First-principles data

freestanding Al2O3 thin film with (001) surfaces and 4 cation layers derived from the bulk θ structure (C2/m), clean slab, indexed to a 11.8 × 2.9 × 5.6 Å bulk cell
functional: one-shot HSE06 on r2SCAN+rVV10 orbitals and geometries
remark: not checked against measurements; it may have no barrier to the lower form; only metastable; the k-mesh can miss a band edge
energy from the valence band maximum to the vacuum level (average of both surfaces): 8.64 eV
electron affinity referenced to the mean vacuum level of the two surfaces: 3.11 eV
calculated energy band gap (counting any surface states): 5.5 eV

M-phase (P21/c) HfO2 (-101) film with 8 layers of metal ions and vacuum on both sides, +3% in-plane biaxial strain, unpassivated
functional: one-shot HSE06 on r2SCAN+rVV10 orbitals and geometries
remark: this method missed its lab check; the k-mesh can miss a band edge
E_vac − E_VBM(bulk) averaged over both surfaces: 7.30 eV

a free-standing (001) film of 8 cation layers cut from monoclinic (P21/c) ZrO2, bare
functional: HSE06 on r2SCAN+rVV10 geometries
remark: this method missed its lab check; the k-mesh can miss a band edge
E_vac − E_VBM(bulk) averaged over both surfaces: 8.32 eV

unsupported 2-cation-layer (111) slab cleaved from ferroelectric o-Hf0.5Zr0.5O2 (Pca21), [001] polar axis, Hf and Zr on alternating atomic planes, pristine surfaces
functional: HSE06 on r2SCAN+rVV10 geometries
remark: not checked against measurements; the k-mesh can miss a band edge
ionization energy I at the face with positive polarization charge: 7.14 eV
ionisation potential at the negatively polarised face: 7.96 eV
electron affinity (positive polarization face): 2.09 eV
electron affinity χ of the negatively poled surface: 2.90 eV
calculated energy band gap (counting any surface states): 5.1 eV

unsupported (101) slab of rutile TiO2 (space group P42/mnm) containing 6 cation layers, after in-plane lattice relaxation, areas referred to the as-cut slab, bare surfaces
functional: HSE06 on r2SCAN+rVV10 geometries
remark: this method missed its lab check; the k-mesh can miss a band edge
E_vac − E_VBM(bulk) averaged over both surfaces: 7.60 eV

unsupported w-GaN(10-10) film (P6_3mc, 5 cation layers), without adsorbed species
functional: one-shot HSE06 on r2SCAN+rVV10 orbitals and geometries
remark: not checked against measurements; the k-mesh can miss a band edge
energy from the valence band maximum to the vacuum level (average of both surfaces): 6.49 eV
electron affinity referenced to the mean vacuum level of the two surfaces: 3.65 eV
calculated energy band gap (counting any surface states): 2.8 eV

a free-standing (-111) film of 6 cation layers cut from monoclinic (P21/c) HfO2, bare, doped with 1 Si for Hf per 44 Å² cell, dopants in the outermost cation layer
functional: one-shot HSE06 on r2SCAN+rVV10 orbitals and geometries
remark: not checked against measurements; the k-mesh can miss a band edge
vacuum level on the side nearer the dopants minus the valence band edge energy: 8.36 eV
ionization potential on the side away from the dopants: 7.60 eV
electron affinity (E_vac − E_C), near-dopant face: 2.93 eV
electron affinity (EA) at the face farther from the dopants: 2.17 eV
calculated energy band gap (counting any surface states): 5.4 eV

a free-standing (11-20) film of 10 cation layers cut from wurtzite (P63mc) AlN, bare
functional: one-shot HSE06 on r2SCAN+rVV10 orbitals and geometries
remark: this method missed its lab check; the k-mesh can miss a band edge
E_vac − E_VBM(bulk) averaged over both surfaces: 6.79 eV